Calculated properties

We ran r2SCAN on the (001) surface of FeRh5Ga4 (P4/mmm) and found that its surface energy is 1.6 J/m².
We ran r2SCAN on the (010) surface of monoclinic NiZr₂S₄ (Cm) (non-spin-polarized) and found that its surface energy is 0.9 J/m².
When the (011̄8) surface of rhombohedral Ti₅Al₂CN₂ (R3m) is calculated with r2SCAN, the surface energy is 2.2 J/m².
When the (20-21) surface of Sc2AsS (P63/mmc) is calculated with r2SCAN, the surface energy is 1.0 J/m².
We ran r²SCAN+rVV10 on the (11-20) surface of Na2CdS2 (P3m1) and found that its surface energy is 0.5 J/m².
When the (111) surface of Mn2Ti3O8 (C2/m) is calculated with r2SCAN, the surface energy is 0.9 J/m².
We ran r²SCAN+D4 on the (0001) surface of 1T-NbTe2 (P-3m1) and found that its surface energy is 0.1 J/m².
We ran r2SCAN on the (010) surface of monoclinic InOsO₄ (P2₁/c) and found that its surface energy is 1.4 J/m².
When the (111) surface of tetragonal PrIn₂Bi (P4/mmm) is calculated with r2SCAN, the surface energy is 0.5 J/m².
When the (112) surface of orthorhombic SrAuIn (Pnma) is calculated with r2SCAN, the surface energy is 0.7 J/m².
When the (10-1) surface of Cd2Ga2Se5 (P21) is calculated with r²SCAN+rVV10, the surface energy is 0.5 J/m².
We ran RPBE on the (112̄0) surface of trigonal Fe₂Co₃Ge (P3̄m1) and found that its surface energy is 1.7 J/m².
We ran r2SCAN on the (010) surface of Ti3MoGa2 (Cmmm) and found that its surface energy is 1.7 J/m².
When the (113̄) surface of monoclinic Li₂PbO₃ (C2/c) is calculated with r2SCAN, the surface energy is 0.8 J/m².
We ran r2SCAN on the (111̄) surface of monoclinic Sr₂Rh₂Si (C2/c) and found that its surface energy is 0.8 J/m².
When the (110) surface of beta-Y₅Mg₂₄ is calculated with r2SCAN, the surface energy is 0.8 J/m².
When the (100) surface of orthorhombic Fe₅Pt₆Ga (Immm) is calculated with r2SCAN, the surface energy is 2.1 J/m².
We ran r2SCAN on the (102) surface of tetragonal YAgSnSb (P4/nmm) and found that its surface energy is 0.8 J/m².
When the (001) surface of tetragonal AgIn₃As₂Te₂ (P4̄m2) is calculated with r²SCAN+rVV10, the surface energy is 0.3 J/m².
When the (112̄0) surface of trigonal AlGeP (P3m1) is calculated with r²SCAN+rVV10, the surface energy is 1.2 J/m².
We ran r2SCAN on the (170) surface of orthorhombic Zr₅Rh₂In₄ (Pbam) and found that its surface energy is 1.7 J/m².
When the (110) surface of tetragonal CrGeO₄ (I4₁md) is calculated with r2SCAN, the surface energy is 1.3 J/m².
We ran r2SCAN on the (100) surface of triclinic Bi₁₆HfO₁₉(SO₃)₇ (P1) and found that its surface energy is 0.5 J/m².
We ran r²SCAN+rVV10 on the (001) surface of tetragonal LaIr₂Ge₂ (P4/nmm) and found that its surface energy is 1.7 J/m².
When the (331) surface of cubic Ru₂TiGe (Fm3̄m) is calculated with r2SCAN, the surface energy is 2.7 J/m².
When the (10-10) surface of MoNi15Si24 (P3m1) (no spin) is calculated with r2SCAN, the surface energy is 1.5 J/m².
When the (010) surface of orthorhombic V₅GaC₂ (Immm) is calculated with r2SCAN, the surface energy is 2.8 J/m².
When the (111) surface of cubic Fe₃Ir (Fm3̄m) is calculated with r2SCAN, the surface energy is 2.6 J/m².
When the (101̄1) surface of rhombohedral CaSnSe₂ (R3̄m) is calculated with r2SCAN, the surface energy is 0.4 J/m².
When the (0001) surface of ilmenite-type MgGeO₃ is calculated with r2SCAN, the surface energy is 1.1 J/m².
When the (10-3) surface of Mg4Ag2Ga5 (P2/m) is calculated with r2SCAN (remark: perhaps lowered by a distortion), the surface energy is 0.8 J/m².
When the (110) surface of defect chalcopyrite HgIn₂Se₄ is calculated with r²SCAN+rVV10 (remark: may be polar), the surface energy is 0.6 J/m².